First-principles data

substitutional N on an O site near the amorphous HfO2/amorphous InGa3Zn2O8 interface, 5.5 Å into the amorphous HfO2 from interface 1, at a site bonded to 4 Hf / HSE06 (remark: one site in one model; includes a wider rearrangement of the stack; this method missed its lab check) / defect effective U parameter centered on charge state +2: 0.90 eV / defect effective U parameter centered on charge state +1: -0.51 eV / defect effective U parameter centered on charge state 0: -0.04 eV
N_O near the SiO2/GaN heterointerface on the polar faces, 2.6 Å into the amorphous SiO2 from interface 2, the N face, (000-1), of GaN against SiO2, at a site bonded to 2 Si / TASK (remark: one site in one model; the same calculation in HSE06 missed its lab check) / defect effective U parameter centered on charge state 0: 1.04 eV
near-interfacial O_i defect in the SiO2-on-4H-SiC(1-100) structure, 5.5 Å into the 4H-SiC from interface 2, bonded to 1 C + 1 Si at charge 0, bonded to 4 Si at charge -2 / TASK (remark: one site in one model; its depth differs with its charge; the same calculation in HSE06 missed its lab check) / defect effective U parameter centered on charge state -1: -2.33 eV
substitutional Zn on an Hf site near the amorphous HfO2/amorphous In3GaZn2O8 interface, 2.0 Å into the amorphous HfO2 from interface 1, at a site bonded to 8 O / r2SCAN (remark: one site in one model; includes a wider rearrangement of the stack; involves a charge at which the stack's own anions bond to each other; not converged with the cell's size; the same calculation in HSE06 missed its lab check) / defect effective U parameter centered on charge state +1: -0.72 eV / defect effective U parameter centered on charge state 0: 0.62 eV / defect effective U parameter centered on charge state -1: -0.07 eV